r2SCAN+rVV10 gives Sn4Sb3 (Cmmm) a ρ_calc of 6.99 g/cm³, an energy above the lowest-energy combination of other phases of 44 meV per atom, a cohesive energy of 3.15 eV per atom and a density of states at the Fermi energy of 0.49 per eV per atom.

r2SCAN+rVV10 gives KCuO2 (Cmcm) a ρ_calc of 3.34 g/cm³ and a cohesive energy of 3.87 eV per atom.

r2SCAN+rVV10 predicts that ScNbO2F4 (Amm2) has a ρ_calc of 3.23 g/cm³ and a cohesive energy of 6.15 eV per atom.

r²SCAN gives PtInAl (R-3m) a ρ_calc of 9.55 g/cm³, an energy above the lowest-energy combination of other phases of 47 meV per atom, a cohesive energy of 4.65 eV per atom and a density of states at the Fermi energy of 0.37 per eV per atom.

r²SCAN predicts that Au2O in the cuprite structure has a ρ_calc of 12.88 g/cm³ and a cohesive energy of 3.17 eV per atom.

r²SCAN predicts that NaLi5N2 (P6/mmm) has a ρ_calc of 1.47 g/cm³, an energy above the lowest-energy combination of other phases of 44 meV per atom and a cohesive energy of 2.66 eV per atom.

r²SCAN predicts that TaHgPbSb (P4/nmm) has a ρ_calc of 10.75 g/cm³, an energy above the lowest-energy combination of other phases of 84 meV per atom, a cohesive energy of 3.46 eV per atom and a density of states at the Fermi energy of 0.57 per eV per atom.

r²SCAN gives Zr5NiBi3 (P63/mcm) a ρ_calc of 9.66 g/cm³, an energy above the lowest-energy combination of other phases of -44 meV per atom, a cohesive energy of 4.95 eV per atom and a density of states at the Fermi energy of 0.70 per eV per atom.

r²SCAN gives CrGa4 (Im-3m) a ρ_calc of 6.26 g/cm³, an energy above the lowest-energy combination of other phases of -54 meV per atom, a cohesive energy of 3.07 eV per atom and a density of states at the Fermi energy of 0.08 per eV per atom.

r2SCAN+rVV10 predicts that CaTl5PbH (P4/nmm) has a ρ_calc of 10.17 g/cm³, an energy above the lowest-energy combination of other phases of 36 meV per atom, a cohesive energy of 2.62 eV per atom and a density of states at the Fermi energy of 0.38 per eV per atom.

r2SCAN+rVV10 gives BaAu5 (P6/mmm) a ρ_calc of 14.26 g/cm³, an energy above the lowest-energy combination of other phases of -39 meV per atom, a cohesive energy of 4.01 eV per atom and a density of states at the Fermi energy of 0.48 per eV per atom.

r²SCAN gives LuPdAgSn (F-43m) a ρ_calc of 10.89 g/cm³, an energy above the lowest-energy combination of other phases of 87 meV per atom, a cohesive energy of 4.24 eV per atom and a density of states at the Fermi energy of 0.30 per eV per atom.

r²SCAN predicts that BaYbIn2Sn2 (P-6m2) has a ρ_calc of 6.84 g/cm³, an energy above the lowest-energy combination of other phases of 7 meV per atom, a cohesive energy of 3.19 eV per atom and a density of states at the Fermi energy of 0.17 per eV per atom.

r²SCAN predicts that Pb3Zn17S17 (P3m1) has a ρ_calc of 4.91 g/cm³, an energy above the lowest-energy combination of other phases of 25 meV per atom, a cohesive energy of 3.14 eV per atom and a density of states at the Fermi energy of 0.04 per eV per atom.

r²SCAN gives Sn3Sb5 (P-3m1) a ρ_calc of 6.40 g/cm³, an energy above the lowest-energy combination of other phases of 61 meV per atom, a cohesive energy of 2.77 eV per atom and a density of states at the Fermi energy of 0.41 per eV per atom.

r2SCAN+D4 gives ScSeBr (Pmmn) a ρ_calc of 4.17 g/cm³ and an energy above the lowest-energy combination of other phases of 3 meV per atom.

r²SCAN predicts that MgRh2O4 (P2/m) has a ρ_calc of 6.44 g/cm³, an energy above the lowest-energy combination of other phases of 125 meV per atom and a cohesive energy of 4.79 eV per atom.

r2SCAN+rVV10 predicts that NaBePO4 (R3c) has a ρ_calc of 2.09 g/cm³ and a cohesive energy of 5.47 eV per atom. Experiment gives NaBePO4 (beryllonite, P21/c) a density of 2.85 g/cm³ (specific gravity).

GGA-PBE predicts that LaSBr (Pmn21) has a ρ_calc of 4.58 g/cm³, an energy above the lowest-energy combination of other phases of 19 meV per atom and a cohesive energy of 5.03 eV per atom. As measured, LaSBr (CeSI type, orthorhombic, Pbca) has a density of 4.72 g/cm³ (X-ray density).

r2SCAN+D4 gives LiGe2BrCl2 (P-3m1) a ρ_calc of 3.12 g/cm³ and an energy above the lowest-energy combination of other phases of 50 meV per atom.

r2SCAN+rVV10 gives Rb4AgSnBi2 (Pma2) a ρ_calc of 5.07 g/cm³, an energy above the lowest-energy combination of other phases of 51 meV per atom, a cohesive energy of 2.25 eV per atom and a density of states at the Fermi energy of 0.07 per eV per atom.

r²SCAN gives LuZn3Ga (I4mm) (nonmagnetic calculation) a ρ_calc of 8.52 g/cm³, a cohesive energy of 2.69 eV per atom and a density of states at the Fermi energy of 0.31 per eV per atom.

r²SCAN gives Rb2GeS3 (C2/m) a ρ_calc of 3.03 g/cm³, an energy above the lowest-energy combination of other phases of -29 meV per atom and a cohesive energy of 3.49 eV per atom.

r2SCAN+rVV10 predicts that GeBrCl (Pnma) has a ρ_calc of 3.71 g/cm³ and a cohesive energy of 3.03 eV per atom.

r²SCAN predicts that RaBaS2 (R-3m) has a ρ_calc of 5.11 g/cm³, an energy above the lowest-energy combination of other phases of 3 meV per atom and a cohesive energy of 4.70 eV per atom.

vdW-DF3-opt2 predicts that K2Ag3Cl (P321) has a ρ_calc of 3.94 g/cm³, an energy above the lowest-energy combination of other phases of 99 meV per atom and a density of states at the Fermi energy of 0.25 per eV per atom.

r2SCAN+rVV10 gives Rb3Mg2H7 (I4/mmm) a ρ_calc of 2.78 g/cm³, an energy above the lowest-energy combination of other phases of 2 meV per atom and a cohesive energy of 2.23 eV per atom.

r2SCAN+D4 predicts that MoO2Cl2 (Cmc21) has a ρ_calc of 3.17 g/cm³ and an energy above the lowest-energy combination of other phases of -41 meV per atom. As measured, MoO2Cl2 (phase not stated) has a density of 3.31 g/cm³ (290 K).

r2SCAN+rVV10 predicts that Rb2NaScF6 (Fm-3m) has a ρ_calc of 3.81 g/cm³, an energy above the lowest-energy combination of other phases of -46 meV per atom and a cohesive energy of 4.87 eV per atom.

r2SCAN+D4 gives Y2UO6 (Immm) a ρ_calc of 7.61 g/cm³ and an energy above the lowest-energy combination of other phases of -44 meV per atom.

r2SCAN+rVV10 gives PbGeClF3 (P3m1) a ρ_calc of 5.52 g/cm³ and a cohesive energy of 3.95 eV per atom.

r²SCAN gives TcIr2 (P2/m) a ρ_calc of 18.87 g/cm³, an energy above the lowest-energy combination of other phases of 57 meV per atom, a cohesive energy of 7.03 eV per atom and a density of states at the Fermi energy of 0.85 per eV per atom.